Simulation summary

DFT (r2SCAN) run on Sr-Tl compound Sr3Tl5 (space group Cmcm) finished: states at the Fermi level per eV per atom of its element (Sr 4d) = 0.41, states at the Fermi level per eV per atom of its element (Tl 6s) = 0.043, states at the Fermi level per eV per atom of its element (Tl 6p) = 0.47
DFT (r2SCAN) run on Ir-In-Sn compound IrInSn (space group F-43m) finished: states at the Fermi level per eV per atom of its element (Ir 5d) = 0.54, states at the Fermi level per eV per atom of its element (In 5s) = 0.064, states at the Fermi level per eV per atom of its element (In 5p) = 0.32, states at the Fermi level per eV per atom of its element (Sn 5s) = 0.073, states at the Fermi level per eV per atom of its element (Sn 5p) = 0.39
DFT (r2SCAN) run on lutetium palladium germanide (LuPdGe) (space group Imm2) finished: states at the Fermi level per eV per atom of its element (Lu 5d) = 0.38, states at the Fermi level per eV per atom of its element (Lu 4f) = 0.002, states at the Fermi level per eV per atom of its element (Pd 4d) = 0.19, states at the Fermi level per eV per atom of its element (Ge 4s) = 0.016, states at the Fermi level per eV per atom of its element (Ge 4p) = 0.34
DFT (r2SCAN) run on Pt-Zn compound Pt2Zn (space group C2/m) finished: states at the Fermi level per eV per atom of its element (Pt 5d) = 0.63, states at the Fermi level per eV per atom of its element (Zn 3d) = 0.010
DFT (r2SCAN) run on Sr-La-Ni compound SrLaNi10 (space group Pmmm) finished: states at the Fermi level per eV per atom of its element (Sr 4d) = 0.18, states at the Fermi level per eV per atom of its element (La 5d) = 0.21, states at the Fermi level per eV per atom of its element (La 4f) = 0.045, states at the Fermi level per eV per atom of its element (Ni 3d) = 0.70
DFT (r2SCAN) run on vanadium aluminum nitride (V3Al2N) (space group P4132) finished: states at the Fermi level per eV per atom of its element (V 3d) = 0.68, states at the Fermi level per eV per atom of its element (Al 3p) = 0.059, states at the Fermi level per eV per atom of its element (N 2p) = 0.053
DFT (r2SCAN) run on Ca-La-In compound CaLa3In12 (space group P4/mmm) finished: states at the Fermi level per eV per atom of its element (Ca 3d) = 0.54, states at the Fermi level per eV per atom of its element (La 5d) = 0.70, states at the Fermi level per eV per atom of its element (La 4f) = 0.16, states at the Fermi level per eV per atom of its element (In 5s) = 0.12, states at the Fermi level per eV per atom of its element (In 5p) = 0.37
r²SCAN+U run on barium iron ruthenium oxide (Ba3Fe2RuO9) (space group P63mc) finished: states at the Fermi level per eV per atom of its element (Ba 5d) = 0.048, states at the Fermi level per eV per atom of its element (Fe 3d) = 0.15, states at the Fermi level per eV per atom of its element (Ru 4d) = 1.86, states at the Fermi level per eV per atom of its element (O 2p) = 0.36